Computed values

Compound; Symmetry; System; Method; Remark; A(¹³C) principal value (smallest in magnitude) [MHz]; ¹³C hyperfine tensor eigenvalue with the second-largest absolute value [MHz]; Largest-magnitude principal component of the carbon-13 HFC tensor [MHz]; Core-polarization contribution to the ¹³C isotropic hyperfine coupling constant [MHz]
cubic C; Fd-3m, no. 227; O-vacancy complex (O_C–V_C), charge -1, spin 3/2, about Cs symmetry, nucleus: C with 4 C at 1.53 to 1.55 Å, 6.6 Å from the atom with the most spin; HSE06; the ground state is unsure; 8.74; 8.82; 12.6; -1.14
4H-SiC; -; B–C defect pair (B_Si–C_i), 4H polytype, charge 0, spin 1/2, on the hexagonal site of Si, about Cs symmetry, nucleus: C with 1 B at 1.46 Å and 2 C at 1.52 Å, part of the defect and with the most spin; HSE06; -; 22.9; 25.0; 207; -72.2